crystal & system & theory & remark & result \\
\hline
zinc blende AlN co-doped with 12.5% Mg and 12.5% Hf on the cation sites & stress-free, one quasi-random Al36Mg6Hf6N48 cell & PBEsol & the same calculation in HSE06 missed its lab check & calculated bandgap energy (counting any defect levels) 2.12 eV \\
monoclinic ZrO$_{2}$ (P21/c) with 6.25% of its metal sites occupied by Sn and 1.56% of its O sites empty, the vacancies being uncompensated & stress-free, one quasi-random Zr30Sn2O63 cell & PBEsol & not checked against measurements & calculated bandgap energy (counting any defect levels) 2.28 eV \\
yttrium-doped tetragonal Hf$_{0.5}$Zr$_{0.5}$O$_{2}$ (space group P42/nmc) with Y on 12.5% of its cation sites and compensating vacancies on 3.12% of its O sites & clamped to the polar phase's (111) plane at 0% biaxial strain, in its own lowest orientation, one quasi-random Hf14Zr14Y4O62 cell & r2SCAN & not checked against measurements; the tetragonal cell is distorted, and is tetragonal only on average & calculated bandgap energy (counting any defect levels) 4.33 eV \\
wurtzite ZnO with Be on 25% of the cation sites & (0001) film at +3% biaxial strain, one quasi-random Zn36Be12O48 cell & r2SCAN & the same calculation in HSE06 missed its lab check & calculated bandgap energy (counting any defect levels) 2.11 eV \\
HfO$_{2}$, tetragonal, S.G. P42/nmc, 6.25% of cation sites occupied by Ti & stress-free, one quasi-random Hf30Ti2O64 cell & HSE06 & not checked against measurements; the tetragonal cell is distorted, and is tetragonal only on average & calculated bandgap energy (counting any defect levels) 5.24 eV \\
wurtzite AlN alloyed with In at 16.7% of the cation sites & (0001) film at +1% biaxial strain, one quasi-random Al40In8N48 cell & PBEsol & the same calculation in HSE06 missed its lab check & calculated bandgap energy (counting any defect levels) 2.71 eV \\
polar o-Hf$_{0.5}$Zr$_{0.5}$O$_{2}$ with 6.25% of the cations replaced by Lu and 1.56% of the O sites left vacant as compensation & stress-free, one quasi-random Hf15Zr15Lu2O63 cell, uniform polarization reversal through the tetragonal structure & HSE06 on r2SCAN+rVV10 geometries & - & calculated bandgap energy (at the transition state) 5.37 eV \\
monoclinic (P21/c) ZrO2 with Si on 12.5% of the cation sites & stress-free, one quasi-random Zr28Si4O64 cell & HSE06 & not checked against measurements; the monoclinic phase is strongly distorted; a more distorted form of the stress-free monoclinic phase is lower & calculated bandgap energy (counting any defect levels) 5.49 eV \\
wurtzite AlN with Ca on 8.33% of the cation sites and Ti on 8.33% of the cation sites & (0001) film at -1% biaxial strain, one quasi-random Al40Ca4Ti4N48 cell & HSE06 on r2SCAN+rVV10 geometries & this method missed its lab check & calculated bandgap energy (counting any defect levels) 2.95 eV \\
polar orthorhombic (Pca21) ZrO2 with La on 6.25% of the cation sites, Ce on 3.12% of the cation sites and compensating vacancies on 1.56% of the O sites & stress-free, one quasi-random Zr29La2CeO63 cell, uniform polarization reversal with the polar and spacer layers swapping roles & HSE06 on r2SCAN+rVV10 geometries & - & calculated bandgap energy (at the transition state) 4.08 eV \\
cubic rocksalt (B1) AlN with 16.7% scandium substitution on the cation sublattice & stress-free, one quasi-random Al40Sc8N48 cell & r2SCAN+rVV10 & the same calculation in HSE06 missed its lab check & calculated bandgap energy (counting any defect levels) 2.60 eV \\
polar o-Hf$_{0.5}$Zr$_{0.5}$O$_{2}$ with 3.12% of the cations replaced by Mg and 1.56% of the O sites left vacant as compensation & (111) film at -2% biaxial strain, one quasi-random Zr16Hf15MgO63 cell & HSE06 on r2SCAN+rVV10 geometries & not checked against measurements & calculated bandgap energy (counting any defect levels) 5.29 eV \\